First-principles data

orthorhombic ordered InSnO$_3$I$_{0.5}$Br$_{0.5}$ [Fmmm] by GGA-PBEsol => average distance d$_{avg}$ from I to the 4 nearest atoms 2.738 Å
trigonal Au$_3$Bi$_3$In$_2$Sn [P3m1] by revTPSS => N(E) within ~0.4 eV of E$_F$ 0.427 states/eV per atom
monoclinic ordered Hf$_{0.5}$Ti$_{0.5}$Si$_2$ [C2/m], (001) face, film thickness 7.2 Å by GGA-PBE => N(E) within ~0.2 eV of E$_F$ 0.386 states/eV per atom
MoGeSi [P21/m], (010) surface, 3.4 Å film by GGA-PBE => γ$_{surf}$ 1.83 J/m^2